First-principles data

Calculations on RuCoRh (space group P3m1, #156) with PW91 yield a density of states at the Fermi level of 1.291 states/eV per atom, a mean Fermi velocity of 3.905 10⁵ m/s, a spin polarisation near the Fermi level of -14.19 % and a largest spin moment on one atom of 1.298 μB. With DFT (PBEsol), we obtain for Ni₂Ag₃Cu₂Ga (space group Pmmm, #47) (pressure: 12 GPa) a density of states at the Fermi level of 0.259 states/eV per atom. With revPBE, we obtain for RuNiGa₂ (space group P4/mmm, #123) a density of states at the Fermi level of 0.357 states/eV per atom and a mean Fermi velocity of 5.354 10⁵ m/s. Calculations on NbMnCoIn (space group F-43m) with DFT (PBEsol) yield a density of states at the Fermi level of 0.218 states/eV per atom, a mean Fermi velocity of 1.596 10⁵ m/s, a shear modulus (Hill average) of 91.43 GPa, a Young's modulus (Hill average) of 238.7 GPa, an elastic constant C11 of 312.5 GPa and an elastic constant C12 of 150.6 GPa.